DFT results

h-BN, antisite N on the B sublattice, at the measured lattice, charge -1, spin 1/2, about Cs symmetry, nucleus: B with 3 N at 1.42 to 1.45 Å, 5.25 Å from the atom with the most spin, mean of 2 alike by PBEsol on HSE06 geometries (remark: a lower, rearranged state exists) -> isotropic ¹¹B hyperfine coupling a 1.31 MHz, axial ¹¹B hyperfine coupling b (A∥ = a + 2b) 0.32 MHz, quadrupole coupling eQVzz/h of ¹¹B 3.42 MHz, net spin on the atom (in its Voronoi cell) 0.004 electrons